B7PSb6 in #119 | SevenNet-0 (machine-learned potential) | stiffness matrix element C44 62.10 GPa | Poisson's ratio from the Hill-averaged bulk and shear moduli 0.328 | Vickers hardness (empirical model) 6.894 GPa | longitudinal sound velocity v_l (polycrystalline) 5.584 km s⁻¹ | polycrystalline shear wave velocity 2.826 km s⁻¹ | Debye temperature from elastic constants 364.2 K
In2Ga3Al2P7 in #160 | PET-MAD-S 1.6 (machine-learned potential) | stiffness matrix element C44 36.22 GPa | Poisson's ratio from the Hill-averaged bulk and shear moduli 0.264 | Vickers hardness (empirical model) 6.294 GPa | longitudinal sound velocity v_l (polycrystalline) 5.807 km s⁻¹ | polycrystalline shear wave velocity 3.289 km s⁻¹ | Debye temperature from elastic constants 389.5 K
Rb4SeSO6 in P3m1 | PBEsol | stiffness matrix element C44 4.58 GPa | Γ-point frequency of the computational cell's topmost phonon branch 932.0 cm⁻¹ | Poisson's ratio from the Hill-averaged bulk and shear moduli 0.371 | longitudinal sound velocity v_l (polycrystalline) 3.106 km s⁻¹ | polycrystalline shear wave velocity 1.406 km s⁻¹ | Debye temperature from elastic constants 171.8 K
ScRhPt2 in #123 | PET-MAD-S 1.6 (machine-learned potential) | stiffness matrix element C44 117.7 GPa | Poisson's ratio from the Hill-averaged bulk and shear moduli 0.287 | longitudinal sound velocity v_l (polycrystalline) 4.586 km s⁻¹ | polycrystalline shear wave velocity 2.506 km s⁻¹ | Debye temperature from elastic constants 334.1 K